Computed values

formula	theory	remark	high-pressure-limit log₁₀(reaction efficiency per collision) at 100 °C	high-pressure-limit log₁₀(reaction efficiency per collision) at 200 °C	high-pressure-limit log₁₀(reaction efficiency per collision) at 300 °C	high-pressure-limit log₁₀(reaction efficiency per collision) at 400 °C
gas-phase ligand exchange Mo(CH2CHCH2)Cp(CO)2 + TiCl4 → MoCpCl(CO)2 + Ti(CH2CHCH2)Cl3	transition-state theory with Eckart tunneling on ωB97M-V//ωB97X-D3(BJ)	not checked against measurements	-24.3	-20.5	-18.0	-16.2